With DFT (PBEsol), we obtain for Pt solute at the Σ5(310)[001] STGB in fcc Cu (Γ = 1/0.81 atoms/nm²) (remark: only its sign in r2SCAN was checked against measurements) a ΔW$_{sep}$ per solute atom (Rice-Wang), as-cleaved solute site, negative for embrittlement of 0.54 eV.
With r2SCAN on HSE06 geometries, we obtain for $\mathrm{Pd_{Mg}}$ in MgO (charge +1, spin 1/2, about D4h symmetry, nucleus: Mg with 6 O at 2.07 to 2.15 Å, 3.01 Å from the atom with the most spin, mean of 8 alike) (remark: the isotropic part lacks core polarization) a ²⁵Mg isotropic hyperfine coupling constant of 0.58 MHz and an anisotropic ²⁵Mg hyperfine coupling constant b (A∥ = a + 2b) of -0.12 MHz.
With PBEsol on HSE06 geometries, we obtain for the $\mathrm{H_{i}}$–$\mathrm{W_{Hf}}$ pair in ordered Hf$_{0.5}$Zr$_{0.5}$O$_{2}$ (Pc) (polar orthorhombic phase, Hf and Zr in alternate (001) planes, charge -1, spin 1, about C1 symmetry, nucleus: O with 1 W at 2.10 Å, 1 Hf at 2.14 Å and 1 Zr at 2.14 Å, 2.1 Å from the atom with the most spin) an isotropic hyperfine interaction with the oxygen-17 nucleus of -0.19 MHz, an A$_{dip}$(¹⁷O) (A∥ = A$_{iso}$ + 2A_dip) of -2.84 MHz, a ¹⁷O quadrupole coupling constant of -2.25 MHz and a Voronoi spin population of the atom of 0.070 electrons.
Calculations on the $\mathrm{H_{i}}$–$\mathrm{Si_{Hf}}$ pair in hafnon (HfSiO$_{4}$) (charge +2, spin 1/2, about C1 symmetry, nucleus: H with 1 O at 0.98 Å, part of the defect, 2.79 Å from the atom with the most spin) with HSE06 hybrid DFT yield a ¹H principal hyperfine coupling constant (smallest in magnitude) of -1.87 MHz, an intermediate-magnitude principal value of the ¹H hyperfine tensor of -3.36 MHz and a ¹H HFC A$_{zz}$ (principal value of largest magnitude) of 5.48 MHz.
With r2SCAN meta-GGA, we obtain for $\mathrm{K_{Ir}}$ in AlIr (Pm$\bar{3}$m) (remark: not checked against measurements; the ideal crystal is unstable in this method) a heat of solution of potassium (references: bulk K and bulk Ir) of 6.67 eV.
With B2GP-PLYP-D3(BJ)//ωB97X-D3(BJ), we obtain for the gas-phase ion-pair formation e⁻ + TaCl4(hfac) → TaCl3(hfac)⁺ + Cl⁻ + e⁻ (hfac: hexafluoroacetylacetonato) (remark: not checked against measurements) a 0 K thermochemical limit for the reaction of 7.23 eV.
With r2SCAN meta-GGA, we obtain for W substituting for Co at the coincidence interface of Si-terminated CoSi2(111) with β-Si3N4(0001) (one solute atom per 0.49 nm², matched at 4:1 surface cells, rotated by 0°, Si3N4 strained by -1.2% and -1.2%) (remark: not checked against measurements; an idealized interface, with no sites tried inside the Si3N4; depends on the coverage, as the cell is narrow) a segregation energy from its most stable form, off the lattice sites beside an empty Co site, in bulk CoSi2 (negative if bound) (most stable site) of -1.18 eV.
With r2SCAN-D4//ωB97X-D3(BJ), we obtain for the gas-phase ligand exchange CoCp2 + Al(CH3)3 → Co(CH3)Cp + Al(CH3)2Cp (remark: not checked against measurements) an enthalpy of TS 1 of 2 at 298 K relative to the separated reactants, quartet surface of 53.7 kJ mol⁻¹.
With RPBE//rev-vdW-DF2, we obtain for the BH$_{3}$ adsorbate on Ir(111) precovered with acetylacetonate (acac) at an areal density of 1.9 nm⁻² (1.61 nm² cell, acac: acetylacetonate) (remark: the same calculation in rev-vdW-DF2 missed its lab check on clean surfaces) an energy of adsorption (negative = exothermic) of -1.88 eV.
Calculations on a short-circuited TiN(111)/Al$_{0.67}$Sc$_{0.33}$N(0001)/TiN(111) capacitor with a wurtzite film and Ti-terminated electrodes (8 cation planes thick, ordered alloy with zigzag chains of the rarer cation, rock-salt TiN strained to fit the film, single domain, with Si in place of all the outermost cations at its top interface) with PBEsol with a finer k-mesh on r2SCAN+rVV10 geometries (remark: not checked against measurements; the electrode is strained by up to 5.6%; an interface reacted) yield a [E(P↑) − E(P↓)]/A of -1.27 J/m².
With PBEsol ΔSCF on r2SCAN+rVV10 geometries, we obtain for a C atom (in a molecule with no bond to the surface; bonded to O and 3 C; C-O 1.43 Å, C-C 1.52 to 1.53 Å; one of 3 alike) of intact adsorbed Hf(OtBu)4 on β-Si3N4(0001) with 6.0 NH2 and 6.0 NH per nm² (coverage 0.67 per nm²) (remark: its lab check passed, but had no case like this) a C 1s binding energy (referenced to the vacuum level of the adsorbate-free surface, calibrated to one measured line) of 291.13 eV.
Calculations on Ba-doped monoclinic ZrO$_{2}$ (P21/c) with Ba on 6.25% of cation sites and charge-compensating vacancies on 3.12% of O sites (film constrained in plane to the (001) net of the polar phase, biaxially strained by +2%, own lowest-energy orientation, alloy modeled by one Zr$_{30}$Ba$_{2}$O$_{62}$ SQS) with r2SCAN+rVV10 yield an average bond length of Ba of 2.550 Å.
Calculations on Sb-doped Si$_{3}$Ge (P-4m2, 0.521% of Si sites substituted, 1.9×10²⁰ cm⁻³) (ordered alloy, periodic neutral dopants, 2Si+2Ge neighbor site, undoped r2SCAN lattice parameters, site sym. mm2, w/o SOC) with r2SCAN meta-GGA (remark: the same calculation in HSE06 missed its lab check; another form is close in energy, and other methods may prefer it; the sampled k-points may miss some valleys) yield a Fermi level position with respect to the valence band edge (E$_{F}$ − E$_{v}$) of 0.766 eV, an electron Drude effective mass of 0.453 m₀ and a bare free-carrier plasmon energy of 0.757 eV.
With binary-encounter-Bethe (BEB) theory on G0W0 levels//ωB97X-D3(BJ), we obtain for gaseous InBr3(OMe2) (name: tribromo(dimethyl ether)indium) (remark: not checked against measurements) a 100 eV total electron ionisation (EI) cross-section of 23.2 Å², a 200 eV total electron ionisation (EI) cross-section of 18.2 Å², a 500 eV total electron ionisation (EI) cross-section of 10.6 Å² and a 1000 eV total electron ionisation (EI) cross-section of 6.46 Å².
With rev-vdW-DF2, we obtain for an ordered monolayer of the amine C10H6F17N (R-NH2 → RNH2*, R = 1H,1H,2H,2H-perfluorodecyl) on pristine (0001) surface of hexagonal La$_{2}$O$_{3}$ (coverage 2.49 molecules nm⁻², 1 per surface cell) a number of gauche torsions along the tails, N$_{g}$ of 1 per cell, an average number of bonds anchoring the adsorbate to the surface of 2 per molecule, an adsorbate–substrate bond distance r(N–La) of 2.76 Å and an adsorbate–substrate bond distance r(F–La) of 3.14 Å.
With ωB97X-V, we obtain for the TS of the protolysis RuH$_{2}$(PF$_{3}$)$_{4}$(g) + HCl(g) → RuHCl(PF$_{3}$)$_{4}$(g) + H$_{2}$(g) (on the singlet surface) a length of the forming H–H bond of 1.99 Å and a MBO of the forming H–H bond of 0.02.
Calculations on V_As near the Al$_{2}$O$_{3}$/InAs(001) interface (In-terminated InAs) (8.2 Å into the InAs from interface 2, the lower cation-terminated (001) face of InAs against Al2O3, at a site bonded to 4 In) with HSE06 hybrid DFT (remark: one site in one model; one charge is only metastable; this method missed its lab check; includes rebonding) yield a Franck–Condon (vertical) charge transition level, +2 → +1, above the InAs valence band edge of 0.47 eV, an ionic relaxation energy in charge state +1 after a vertical transition from charge state +2 of 0.77 eV and a ΔQ (+2/+1) of 12.7 amu^½ Å.
With HSE06-D3(BJ)//r2SCAN+rVV10, we obtain for the reaction Hf(OH)2* + Cl* + H2O(g) → Hf(OH)3* + HCl(g) at a top Hf atom (originally bonded to 4 O and 3 Cl) on chlorinated m-HfO$_{2}$($\bar{1}$11) with 9.2 Cl/nm² (in-plane supercell area: 1.31 nm2) (remark: not checked against measurements; a state may be metastable; includes the strain of a crowded layer; may include a rearrangement of the surface) a reaction energy of the ligand's uptake of 0.10 eV.
With HSE06 (relaxed in HSE06), we obtain for hydrogen interstitial defect in a-In-Si-O, In/Si = 14/1 (avg. over sites) (remark: a learned potential made the glass; not checked against measurements; the RPA puts such levels lower in energy; some of its traps are shallow in r2SCAN, and may ionise in a larger cell) a (1-/1+) charge transition level below the CBM of -1.18 eV and a +1/-1 defect level depth below the conduction band edge (positive = below E$_{C}$), after any hop to a lower-energy site in each charge state of -1.18 eV.
With r2SCAN on HSE06 geometries, we obtain for Al on Ga's site next to Fe on Ga's site in wurtzite GaN (P63mc) (charge 0, spin 5/2, about C1 symmetry, nucleus: Ga with 4 N at 1.94 to 1.95 Å, 3.2 Å from the atom with the most spin, mean of 2 alike) (remark: the isotropic part lacks core polarization; in a test radical the isotropic part was over 25% off the all-electron value) an isotropic hyperfine parameter a(⁶⁹Ga) of 7.51 MHz and a b(⁶⁹Ga) (axial hf term, A∥ = a + 2b) of 1.00 MHz.
Calculations on $\mathrm{Pt_{Zr}}$ in m-ZrO$_{2}$ (overall spin moment 1 μB when the defect charge is -3, 0 μB when it is -4, metastable arrangement when it is -4) with HISS (remark: one charge is never the lowest (negative U); it has rearranged away from the named sites; a lower electronic state was found; such values missed their lab check) yield a vertical optical transition energy for electron ionization at q = -4 of 2.32 eV.
With r2SCAN+rVV10, we obtain for the reaction Y-O-H* + SiH(NMe2)3 → Y-O-SiH(NMe2)2* + HNMe2 (next cycle's ligand exchange; following O-H* + YCp3 → O-Y(C5H5)2* + CpH and then O-Y(C5H5)2* + H2O → O-Y(C5H5)(OH)* + CpH and then O-Y(C5H5)(OH)* + H2O → O-Y(OH)2* + CpH; the grafted Y is bonded to three O and one OH of the surface) on α-cristobalite SiO2(101) with 4.9 single silanols per nm² (1.63 nm² cell) (remark: a surface group had already gained or lost an atom, unlike in the equation; the reference surface relaxed to a lower form; the starting fragment isn't quite the equation's) a highest occupied level of the slab relative to the vacuum level before the reaction of -6.71 eV, a pre-reaction slab LUMO (vs. vacuum) of -1.49 eV and an outward dipole change Δμ per cell (TS − initial surface) of -0.08 e Å.
With PBEsol (partly with r2SCAN force constants) + T-matrix and Boltzmann transport, we obtain for $\mathrm{Ti_{i}}$ in 4H-SiC (P6$_{3}$mc) (4H, q = +2, S = 2/2, phonon–free-carrier scattering neglected, n$_{d}$ = 1×10²⁰ cm⁻³, isotropic average) (remark: the same calculation in r2SCAN missed its lab check on dopants that give free carriers; the defect's scattering is probably a little low; leaves out scattering by the defect's spin or reorientation; from a small supercell, whose images affect the defect strongly; the force constants are rough) a relative decrease in lattice thermal conductivity κ$_{L}$ at 300 K of 52 % and an excess thermal resistivity at 300 K of 2.6 m K/kW.
Calculations on the $\mathrm{Zn_{Ga}}$–$\mathrm{Cl_{O}}$ pair in beta-Ga$_{2}$O$_{3}$ (charge +1, spin 1/2, on the Ga site with 4 O at a mean 1.84 Å and the O site with 3 Ga at a mean 1.91 Å, about C1 symmetry, nucleus: O with 2 Ga at 1.90 to 2.01 Å and 1 Zn at 1.93 Å, with the most spin) with PBEsol on HSE06 geometries yield an isotropic hyperfine interaction with the oxygen-17 nucleus of -39.6 MHz, an A$_{dip}$(¹⁷O) (A∥ = A$_{iso}$ + 2A_dip) of -72.7 MHz, a ¹⁷O quadrupole coupling constant of -4.01 MHz and a Voronoi spin population of the atom of 0.467 electrons.